Calculated properties

At the BEEF-vdW level, anti-CdI2-type dititanium oxide (+3% shear deformation between [11-20] and [1-100]) (remark: without LO-TO splitting) shows a highest zone-center phonon of 478 cm-1.